Calculated properties

| Crystal | Space group | Case | Theory | Result |
|---|---|---|---|---|
| HfTi2Fe9 | R-3m, rhombohedral | - | r2SCAN + spin-orbit coupling | orbital moments (spins along c, Hf) -0.031 μB; orbital moments (spins along a, Hf) -0.035 μB; orbital moments (spins along a, Ti) -0.024 μB |
| Sr3SiO | Pnma | N on O's site, in the growth that favours it most | r2SCAN+rVV10 with HSE06 band edges | formation energy with Fermi level at valence band top (charge 0) 0.42 eV; formation energy with Fermi level at valence band top (charge -1) 0.42 eV |